First-principles data

When an atom of arsenic inserted among 4 Ti and 4 Si neighbours in a void of the amorphous Ti0.50Si0.50 contact film on Si (sample no. 17, site no. 3) is calculated with r²SCAN (VASP, relaxed), the segregation energy from the bulk is -0.29 eV, the shift of the electron barrier is 0.004 eV and the volume added by the dopant is 15.5 Å³.